Relaxed structures from a DFT study of O on As's site at the As core of the 90° Shockley partial in AlAs (F-43m)

They can include metastable forms and reference structures, such as a clean host or a free molecule. Learned potentials proposed many of the starting structures, and made any amorphous part.

The defect in the dipole's cell (Al288As287O, net moment 1 μB), relaxed in r2SCAN:
576
Lattice="19.6482 -19.728 0.0167 22.0094 19.728 -0.0284 0 0 16.0645" pbc="T T T"
Al 22.733 -16.022 0.012
As 22.633 -13.559 0.009
Al 24.923 -12.697 0.006
As 10.991 -10.275 0.016
As 17.985 -10.268 0.007
As 24.9 -10.247 0.009
Al 27.21 -9.45 0.011
Al 20.31 -9.447 0.008
As 20.354 -6.982 0.008
As 27.24 -6.998 0.016
Al 22.675 -6.154 0.01
Al 8.612 -6.127 0.016
Al 15.721 -6.145 0.002
As 29.625 -3.77 0.002
As 8.517 -3.669 0.018
As 15.857 -3.688 -0.001
Al 3.811 -2.864 0.006
Al 18.219 -2.868 0.005
As 18.578 -0.424 0.003
Al 1.1 0.417 0.009
Al 7.929 0.406 0.039
Al 20.896 0.425 -0.004
As 35.473 2.822 -0.009
As 21.192 2.877 0.003
Al 23.522 3.713 0.003
Al 16.681 3.759 0.007
As 30.655 6.09 0.015
As 16.75 6.201 0.016
As 23.635 6.171 0.004
Al 19.047 7.003 0.009
Al 25.968 6.98 0.005
Al 32.989 6.961 -0.007
As 12.147 9.443 0.002
As 26.002 9.445 0
As 19.066 9.454 0.014
Al 14.464 10.194 0.036
Al 21.366 10.284 0.001
Al 28.33 10.273 0.007
As 21.322 12.744 -0.007
As 28.301 12.74 -0.008
Al 16.731 13.478 0.001
Al 23.631 13.568 -0.013
Al 29.559 -6.229 0.078
As 3.437 -0.416 0.068
Al 30.639 3.6 0.055
As 14.454 12.631 0.086
Al 31.943 -3.067 0.221
Al 13.966 0.623 0.258
As 32.49 -0.652 0.642
Al 11.643 0.612 1.366
As 34.768 -0.631 1.727
As 12.261 -3.575 1.86
As 10.962 2.94 1.926
As 16.974 -16.846 2.004
Al 19.288 -16.016 2.014
As 19.174 -13.557 2.014
As 26.063 -13.523 1.997
Al 14.482 -12.76 2.014
Al 21.486 -12.736 2.016
As 14.481 -10.277 2.011
As 21.455 -10.275 2.015
As 28.335 -10.275 2.013
Al 30.649 -9.525 2.037
Al 9.831 -9.406 2.029
Al 16.818 -9.445 2.016
Al 23.761 -9.445 2.019
As 16.865 -6.974 2.021
As 23.8 -6.987 2.017
As 9.845 -6.911 2.02
Al 19.204 -6.156 2.016
Al 26.109 -6.178 2.018
Al 12.195 -6.06 1.953
As 5.025 -3.672 2.025
As 19.363 -3.694 2.012
As 26.227 -3.718 2
Al 35.163 -3.056 2.005
Al 21.712 -2.861 1.987
Al 28.531 -2.911 2.003
Al 14.705 -2.812 1.989
As 28.881 -0.465 1.96
As 22.035 -0.41 1.991
Al 17.538 0.411 2.038
Al 24.392 0.416 1.954
Al 39.319 0.429 1.959
As 4.224 2.87 2
As 17.762 2.872 2.015
As 24.701 2.867 1.99
Al 27.076 3.646 1.993
Al 34.197 3.584 2.001
Al 20.064 3.707 2.016
Al 6.486 3.756 1.966
Al 13.227 3.804 1.978
As 27.149 6.124 1.998
As 34.155 6.082 1.993
As 13.287 6.243 2.016
As 20.174 6.166 2.018
Al 29.493 6.942 2.033
Al 8.711 7.012 1.968
Al 15.601 6.983 2.027
Al 22.485 6.999 2.013
As 15.612 9.425 2.047
As 29.52 9.433 2.012
As 22.52 9.462 2.011
Al 17.906 10.252 2.023
Al 24.839 10.287 2.006
As 17.869 12.706 2.024
As 24.809 12.753 2
Al 20.157 13.548 2.005
Al 27.132 13.591 2.002
As 20.025 16.006 1.979
Al 22.316 16.847 1.978
As 21.987 19.303 1.978
As 30.647 -7.094 2.071
Al 32.951 -6.349 2.126
Al 7.354 -2.791 2.06
As 15.262 -0.413 2.07
Al 4.642 0.422 2.054
As 31.776 2.785 2.105
As 32.931 -3.931 2.232
As 7.022 -0.341 2.18
Al 31.164 0.397 2.381
As 11.788 -0.384 3.68
Al 11.201 -2.758 3.929
As 38.118 -0.426 3.907
Al 35.734 0.404 3.87
As 20.44 -16.852 4.02
Al 22.742 -16.024 4.027
As 15.677 -13.57 4.018
As 22.63 -13.566 4.024
Al 18.005 -12.741 4.021
Al 24.928 -12.739 4.02
As 10.996 -10.279 4.03
As 17.982 -10.278 4.021
As 24.888 -10.284 4.024
Al 20.304 -9.454 4.022
Al 27.19 -9.484 4.022
Al 13.32 -9.401 4.012
As 20.35 -6.993 4.021
As 27.194 -7.041 4.03
As 13.344 -6.91 3.993
Al 22.665 -6.158 4.019
Al 15.704 -6.12 4.027
Al 8.686 -6.01 4.032
As 29.53 -3.872 4.001
As 15.814 -3.653 4.035
As 22.804 -3.7 4.008
As 8.713 -3.493 4.038
Al 3.784 -2.875 4.024
Al 18.202 -2.853 4.018
Al 25.118 -2.863 4.002
As 3.44 -0.422 4.016
As 25.445 -0.418 3.987
Al 1.12 0.42 3.995
Al 14.082 0.402 4.044
Al 20.914 0.418 4.024
Al 27.786 0.378 4.001
As 28.223 2.828 4.028
As 35.446 2.849 3.992
As 14.313 2.879 3.977
As 21.21 2.872 4.014
As 7.56 3.017 4
Al 16.616 3.688 4.016
Al 23.542 3.703 4.002
Al 37.788 3.694 3.979
Al 9.86 3.788 3.957
As 16.716 6.147 4.034
As 9.854 6.234 3.97
As 23.652 6.169 4.01
Al 12.151 7.02 4.026
Al 19.02 6.973 4.024
Al 25.984 6.989 4.003
Al 32.994 6.956 4.009
As 19.049 9.432 4.029
As 12.147 9.456 4.045
As 26.026 9.465 4.006
Al 21.352 10.269 4.02
Al 28.359 10.31 4.013
As 21.311 12.73 4.015
As 28.363 12.8 4.003
Al 16.721 13.498 4.04
Al 23.619 13.557 4.006
As 23.484 16.015 3.994
Al 18.876 16.849 3.985
Al 29.499 -6.293 4.062
As 36.281 -3.776 4.051
As 18.575 -0.41 4.082
Al 30.628 3.608 4.118
As 30.655 6.096 4.065
Al 14.465 10.2 4.064
As 14.452 12.632 4.109
Al 31.778 -3.03 4.199
Al 8.043 0.617 4.274
As 31.459 -0.646 4.548
Al 10.363 0.61 5.389
As 28.942 -0.524 5.936
As 34.876 -0.481 5.943
Al 39.295 0.416 5.932
As 10.974 2.946 5.945
As 16.954 -16.856 6.019
Al 19.276 -16.027 6.027
As 19.166 -13.566 6.032
As 26.062 -13.519 6.043
Al 14.512 -12.726 6.026
Al 21.48 -12.743 6.033
As 14.494 -10.254 6.017
As 21.446 -10.282 6.033
As 28.339 -10.269 6.03
Al 23.752 -9.453 6.027
Al 9.832 -9.407 6.037
Al 16.829 -9.44 6.028
As 16.875 -6.977 6.024
As 23.78 -6.996 6.032
As 9.844 -6.913 6.036
Al 19.211 -6.161 6.029
Al 26.084 -6.19 6.026
Al 12.192 -6.061 6.021
As 5.005 -3.704 6.021
As 19.347 -3.704 6.023
As 26.182 -3.741 6.02
As 12.253 -3.572 6.022
Al 21.682 -2.862 6.014
Al 28.466 -2.899 5.951
Al 35.127 -2.945 6.047
Al 7.32 -2.809 6.029
As 22.028 -0.417 6.025
Al 24.344 0.434 5.994
As 4.216 2.876 6.025
As 17.742 2.863 6.025
As 24.681 2.883 6.019
Al 13.258 3.745 5.997
Al 20.058 3.69 6.017
Al 27.036 3.704 6.007
Al 34.265 3.683 6.037
Al 6.487 3.758 6.034
As 13.277 6.205 6.033
As 20.173 6.153 6.026
As 27.134 6.166 6.022
As 34.197 6.151 6.017
Al 8.714 7.013 5.989
Al 15.588 6.972 6.045
Al 22.486 6.985 6.018
As 22.52 9.448 6.021
As 29.515 9.453 6.029
Al 17.903 10.241 6.041
Al 24.839 10.27 6.016
As 17.869 12.693 6.043
As 24.802 12.734 6.01
Al 20.153 13.554 6.021
Al 27.123 13.567 6.006
As 20.013 16.017 6.011
Al 22.31 16.854 6.004
As 22 19.315 5.972
Al 30.645 -9.488 6.068
As 30.638 -7.048 6.089
Al 32.944 -6.294 6.122
Al 14.668 -2.792 6.062
As 6.748 -0.408 6.106
Al 4.474 0.413 6.061
Al 17.37 0.417 6.074
As 31.938 2.806 6.141
Al 29.481 6.97 6.051
As 15.604 9.419 6.073
As 32.907 -3.861 6.182
As 14.985 -0.344 6.189
Al 32.625 0.424 6.355
As 10.22 -0.402 7.685
Al 10.838 -2.784 7.937
Al 27.795 0.433 7.863
Al 35.986 0.398 7.903
As 20.433 -16.853 8.038
Al 22.733 -16.021 8.044
As 15.683 -13.557 8.039
As 22.634 -13.558 8.042
Al 18.01 -12.732 8.042
Al 24.922 -12.695 8.036
As 10.989 -10.275 8.05
As 17.983 -10.268 8.042
As 24.897 -10.244 8.039
Al 27.205 -9.453 8.033
Al 13.325 -9.431 8.03
Al 20.308 -9.449 8.043
As 13.369 -6.956 8.008
As 20.349 -6.986 8.046
As 27.223 -6.997 8.035
Al 22.669 -6.162 8.044
Al 8.613 -6.127 8.047
Al 15.719 -6.148 8.033
As 29.618 -3.757 7.976
As 8.518 -3.669 8.049
As 15.854 -3.69 8.03
As 22.784 -3.699 8.042
Al 3.813 -2.863 8.04
Al 18.214 -2.87 8.036
Al 25.088 -2.847 7.998
As 18.572 -0.428 8.029
As 25.446 -0.404 8.01
As 38.28 -0.437 7.985
Al 1.101 0.417 8.042
Al 20.886 0.424 8.014
As 35.475 2.829 8.033
As 7.628 2.888 8.015
As 21.193 2.874 8.031
As 28.211 2.861 8.013
As 14.4 3.021 8.024
Al 23.523 3.711 8.024
Al 37.799 3.709 8.013
Al 9.881 3.781 7.96
Al 16.686 3.755 8.037
As 9.851 6.23 7.997
As 16.755 6.197 8.048
As 23.636 6.169 8.032
Al 12.146 7.03 8.042
Al 19.051 6.999 8.037
Al 25.967 6.982 8.035
Al 32.984 6.961 8.026
As 26.003 9.447 8.032
As 19.07 9.451 8.044
Al 21.37 10.28 8.03
Al 28.331 10.272 8.038
As 21.325 12.74 8.025
As 28.302 12.74 8.023
Al 16.712 13.49 8.046
Al 23.633 13.565 8.019
As 23.509 16.025 8.006
Al 18.847 16.824 8.03
Al 29.524 -6.22 8.091
As 36.221 -3.792 8.073
As 3.438 -0.415 8.103
Al 7.929 0.408 8.072
Al 30.622 3.594 8.104
As 30.65 6.087 8.058
As 12.126 9.488 8.082
Al 14.449 10.223 8.079
As 14.422 12.668 8.122
Al 31.919 -3.002 8.238
Al 13.97 0.621 8.287
As 32.464 -0.605 8.683
Al 11.646 0.612 9.397
Al 28.287 -2.702 9.613
As 34.742 -0.617 9.766
As 12.259 -3.577 9.893
As 16.983 -16.842 10.039
Al 19.297 -16.01 10.047
As 19.181 -13.552 10.048
As 26.071 -13.505 10.029
Al 14.477 -12.764 10.047
Al 21.493 -12.729 10.05
As 14.476 -10.281 10.044
As 28.339 -10.24 10.046
Al 12.194 -6.062 9.985
As 26.182 -3.726 10.049
Al 14.703 -2.816 10.021
As 21.965 -0.406 10.044
As 28.801 -0.385 9.958
Al 24.291 0.442 10.001
Al 39.337 0.434 10.002
As 4.231 2.878 10.031
As 10.965 2.941 9.959
As 17.765 2.867 10.045
As 24.675 2.882 10.037
Al 34.196 3.578 10.038
Al 20.066 3.703 10.045
Al 27.045 3.675 10.041
Al 6.492 3.769 9.999
Al 13.23 3.805 10.009
As 27.136 6.144 10.046
As 34.146 6.076 10.027
As 13.291 6.244 10.049
As 20.179 6.162 10.046
Al 8.717 7.037 10.004
Al 22.487 6.997 10.042
As 29.517 9.436 10.047
As 22.524 9.459 10.041
Al 24.842 10.286 10.039
As 24.813 12.752 10.031
Al 20.159 13.543 10.036
Al 27.135 13.591 10.033
As 20.035 16.001 10.018
Al 22.323 16.849 10.014
As 22 19.305 10.019
As 21.464 -10.268 10.05
Al 9.829 -9.406 10.062
Al 16.814 -9.448 10.05
Al 23.772 -9.438 10.055
Al 30.622 -9.415 10.109
As 16.858 -6.978 10.056
As 23.812 -6.978 10.056
As 9.843 -6.912 10.053
Al 19.196 -6.16 10.053
Al 26.129 -6.198 10.052
As 5.031 -3.671 10.055
As 19.332 -3.698 10.06
Al 35.045 -3.044 10.098
Al 21.667 -2.857 10.051
Al 7.358 -2.79 10.091
As 15.263 -0.419 10.1
Al 4.646 0.429 10.086
Al 17.538 0.407 10.07
Al 29.486 6.946 10.069
Al 15.604 6.986 10.055
As 15.614 9.43 10.073
Al 17.911 10.247 10.052
As 17.87 12.7 10.052
As 30.582 -6.932 10.177
Al 32.92 -6.297 10.159
As 7.025 -0.339 10.213
As 31.759 2.752 10.167
As 32.735 -3.871 10.347
Al 31.096 0.368 10.447
As 11.789 -0.385 11.711
As 38.117 -0.425 11.938
Al 35.742 0.415 11.888
As 15.679 -13.567 12.05
Al 13.316 -9.406 12.045
As 13.339 -6.914 12.026
Al 11.201 -2.759 11.962
As 3.449 -0.418 12.049
As 25.364 -0.412 12.021
Al 1.133 0.43 12.03
Al 27.666 0.392 11.961
As 14.318 2.871 12.003
As 35.457 2.854 12.023
As 7.563 3.022 12.032
Al 16.619 3.684 12.045
Al 23.525 3.717 12.047
Al 37.8 3.7 12.011
Al 9.863 3.793 11.987
As 9.856 6.243 12.001
As 23.645 6.178 12.05
Al 32.987 6.949 12.044
Al 12.15 7.033 12.048
Al 25.977 6.999 12.049
As 26.024 9.471 12.045
Al 21.358 10.265 12.049
Al 28.357 10.314 12.047
As 21.319 12.725 12.042
As 28.363 12.803 12.036
Al 23.625 13.556 12.036
As 23.498 16.015 12.022
Al 18.867 16.849 12.005
As 20.455 -16.84 12.053
Al 22.757 -16.005 12.059
As 22.652 -13.542 12.056
Al 18.008 -12.738 12.053
Al 24.952 -12.699 12.053
As 10.991 -10.285 12.063
As 17.984 -10.275 12.053
As 24.938 -10.229 12.058
Al 20.308 -9.453 12.055
Al 27.249 -9.398 12.058
As 20.352 -6.991 12.054
As 27.303 -6.912 12.075
Al 22.667 -6.16 12.058
Al 15.698 -6.123 12.062
Al 8.686 -6.01 12.064
As 36.266 -3.786 12.065
As 15.802 -3.656 12.074
As 22.806 -3.701 12.051
As 8.714 -3.492 12.07
Al 3.794 -2.872 12.054
Al 18.185 -2.853 12.065
Al 25.114 -2.858 12.066
As 18.554 -0.41 12.127
Al 14.084 0.396 12.075
Al 20.884 0.428 12.083
As 28.204 2.812 12.07
As 21.199 2.878 12.055
As 16.722 6.143 12.059
As 30.645 6.088 12.1
Al 19.025 6.968 12.053
As 19.056 9.425 12.055
As 12.147 9.477 12.063
Al 14.468 10.21 12.086
As 14.443 12.644 12.123
Al 16.72 13.486 12.065
Al 29.57 -5.954 12.223
Al 30.616 3.602 12.16
Al 8.045 0.62 12.305
Al 31.416 -3.269 12.375
O 29.752 -4.092 12.565
As 31.137 -0.778 12.746
Al 10.365 0.609 13.419
As 28.86 -0.778 13.753
Al 28.687 -3.257 13.869
As 34.823 -0.495 13.92
As 16.962 -16.853 14.048
As 14.491 -10.26 14.049
As 26.301 -3.784 13.991
Al 35.101 -2.954 14.036
Al 39.3 0.419 13.96
As 10.976 2.945 13.974
Al 13.261 3.737 14.019
As 34.189 6.135 14.048
As 13.284 6.193 14.042
Al 8.716 7.022 14.018
As 24.802 12.737 14.044
Al 20.16 13.551 14.045
Al 27.123 13.568 14.04
As 20.029 16.015 14.018
Al 22.322 16.857 14.024
As 22.004 19.318 13.999
Al 19.283 -16.023 14.058
As 19.17 -13.563 14.062
As 26.066 -13.511 14.074
Al 14.507 -12.734 14.059
Al 21.485 -12.74 14.064
As 21.454 -10.28 14.063
As 28.342 -10.255 14.064
Al 23.761 -9.455 14.061
Al 30.644 -9.479 14.082
Al 9.83 -9.408 14.07
Al 16.827 -9.442 14.06
As 16.873 -6.978 14.056
As 23.783 -7.003 14.065
As 30.652 -7.032 14.119
As 9.842 -6.914 14.069
Al 19.209 -6.159 14.062
Al 26.087 -6.219 14.069
Al 12.19 -6.062 14.055
As 5.008 -3.703 14.054
As 19.352 -3.702 14.058
As 12.248 -3.574 14.057
Al 21.691 -2.864 14.062
Al 7.322 -2.808 14.062
Al 14.662 -2.792 14.101
As 6.75 -0.408 14.136
As 22.025 -0.415 14.07
Al 4.479 0.418 14.094
Al 17.361 0.42 14.12
Al 24.338 0.445 14.058
As 4.219 2.881 14.057
As 17.737 2.866 14.061
As 24.671 2.889 14.058
Al 20.052 3.696 14.059
Al 27.029 3.69 14.054
Al 34.262 3.663 14.063
Al 6.49 3.764 14.065
As 20.169 6.158 14.063
As 27.133 6.156 14.059
Al 15.593 6.966 14.067
Al 22.481 6.99 14.058
Al 29.476 6.973 14.085
As 15.612 9.412 14.087
As 22.518 9.451 14.058
As 29.512 9.454 14.061
Al 17.91 10.233 14.064
Al 24.837 10.275 14.053
As 17.879 12.684 14.06
Al 32.969 -6.323 14.171
As 32.882 -3.891 14.197
As 14.979 -0.344 14.227
As 31.932 2.756 14.154
Al 32.576 0.353 14.419
As 10.22 -0.402 15.716
Al 27.946 0.347 15.948
Al 35.952 0.385 15.904
As 13.37 -6.955 16.041
As 36.261 -3.803 16.03
As 22.864 -3.694 16.041
Al 25.212 -2.878 16.019
Al 10.836 -2.783 15.971
As 25.56 -0.429 15.986
As 38.259 -0.437 15.996
As 28.25 2.804 16.011
As 7.626 2.884 16.045
Al 37.797 3.704 16.039
Al 9.879 3.775 15.988
As 9.85 6.222 16.021
As 23.507 16.027 16.036
Al 18.871 16.826 16.027
As 20.433 -16.853 16.07
As 15.681 -13.56 16.069
Al 18.009 -12.733 16.072
Al 13.326 -9.43 16.062
As 14.396 3.024 16.055
Al 12.154 6.998 16.052
